First-principles data

t-phase ZrO<sub>2</sub> (P42/nmc) with 6.25% Ba (cation-site basis) and 3.12% compensating O vacancies (O-site basis), in-plane lattice fixed to the polar phase's (111) plane at -2% biaxial strain, most stable orientation of this phase, one Zr<sub>30</sub>Ba<sub>2</sub>O<sub>62</sub> special quasirandom structure
functional: LDA
remark: the same calculation in r2SCAN+rVV10 missed its lab check; the tetragonal cell is distorted, and is tetragonal only on average
mean static dielectric constant at fixed strain: 32.4
static ε<sub>zz</sub> at fixed strain, z along the film normal and the fourfold axis at about 55° to z: 35.4
lowest eigenvalue of the clamped static dielectric tensor: 25.7
intermediate principal value of the clamped static dielectric tensor: 33.6
maximum principal value of the clamped static dielectric tensor (constant strain): 37.8

tetragonal (P42/nmc) ZrO2 with Si on 6.25% of the cation sites and uncompensated vacancies on 1.56% of the O sites, stress-free, one quasi-random Zr30Si2O63 cell
functional: PBEsol
remark: the same calculation in r2SCAN+rVV10 missed its lab check
mean static dielectric constant at fixed strain: 42.1
lowest eigenvalue of the clamped static dielectric tensor: 24.7
intermediate principal value of the clamped static dielectric tensor: 44.9
maximum principal value of the clamped static dielectric tensor (constant strain): 56.6

rutile TiO2 with 2 Al for Ti and 2 interstitial Li in 8 formula units, lowest arrangement found, stress-free, space group C2, the ideal rutile cell's axes a ≤ b, single domain at 0 K and fixed strain
functional: r2SCAN+rVV10 with PBEsol's Born charges and ε∞
remark: this method missed its lab check; undoped rutile TiO2 comes out much too soft
isotropic average of the static dielectric tensor: 37.8
static dielectric constant along a: 29.4
static dielectric constant along b: 30.2
c-axis static dielectric constant: 53.8

ZrO<sub>2</sub> (polar orthorhombic Pca2₁) doped with Sr on 3.12% of the cation sublattice and charge-balanced by vacancies on 1.56% of O sites, (111) film, +2% epitaxial strain, one Zr<sub>31</sub>SrO<sub>63</sub> SQS supercell
functional: PBEsol
remark: not checked against measurements
mean static dielectric constant at fixed strain: 29.4
static relative permittivity ε<sub>r</sub> along the film normal at constant strain: 28.5
average ion-clamped dielectric constant ε<sub>∞</sub>: 5.43
ε<sub>aa</sub>(0) at fixed strain, a being the long axis: 24.3
static relative permittivity ε<sub>r</sub> along the b axis at constant strain: 31.4
clamped static relative permittivity along the polar axis c: 32.6

anatase TiO2 with 1 Be for Ti and 2 Ta for Ti in 16 formula units, lowest arrangement found, stress-free, space group P1, the ideal anatase cell's axes a ≤ b, single domain at 0 K and fixed strain
functional: r2SCAN+rVV10 with PBEsol's Born charges and ε∞
remark: this method missed its lab check; the cell is polar, so this may be a frozen ferroelectric's response
isotropic average of the static dielectric tensor: 45.0
static dielectric constant along a: 51.3
static dielectric constant along b: 59.4
c-axis static dielectric constant: 24.4

polar orthorhombic (Pca21) Hf<sub>0.5</sub>Zr<sub>0.5</sub>O<sub>2</sub> with Ce on 12.5% of the cation sites, (001) film, +2% epitaxial strain, one Hf<sub>14</sub>Zr<sub>14</sub>Ce<sub>4</sub>O<sub>64</sub> SQS supercell
functional: r²SCAN
remark: not checked against measurements
mean static dielectric constant at fixed strain: 29.5
static relative permittivity ε<sub>r</sub> along the film normal at constant strain: 31.4
average ion-clamped dielectric constant ε<sub>∞</sub>: 5.14
ε<sub>aa</sub>(0) at fixed strain, a being the long axis: 23.7
static relative permittivity ε<sub>r</sub> along the b axis at constant strain: 33.5
clamped static relative permittivity along the polar axis c: 31.4

Hf<sub>0.5</sub>Zr<sub>0.5</sub>O<sub>2</sub> (polar orthorhombic Pca2₁) doped with La on 12.5% of the cation sublattice and charge-balanced by vacancies on 3.12% of O sites, (111) film, +2% epitaxial strain, one Hf<sub>14</sub>Zr<sub>14</sub>La<sub>4</sub>O<sub>62</sub> SQS supercell
functional: r2SCAN+rVV10
remark: not checked against measurements; the polar phase is strongly distorted; linear only in small fields
mean static dielectric constant at fixed strain: 29.4
static relative permittivity ε<sub>r</sub> along the film normal at constant strain: 27.7
ε<sub>aa</sub>(0) at fixed strain, a being the long axis: 26.4
static relative permittivity ε<sub>r</sub> along the b axis at constant strain: 29.4
clamped static relative permittivity along the polar axis c: 32.4

HfO<sub>2</sub> (polar orthorhombic Pca2₁) doped with Nd on 6.25% of the cation sublattice and charge-balanced by vacancies on 1.56% of O sites, fully relaxed, single Hf<sub>30</sub>Nd<sub>2</sub>O<sub>63</sub> SQS
functional: LDA
mean static dielectric constant at fixed strain: 21.7
ε<sub>aa</sub>(0) at fixed strain, a being the long axis: 19.3
static relative permittivity ε<sub>r</sub> along the b axis at constant strain: 23.4
clamped static relative permittivity along the polar axis c: 22.4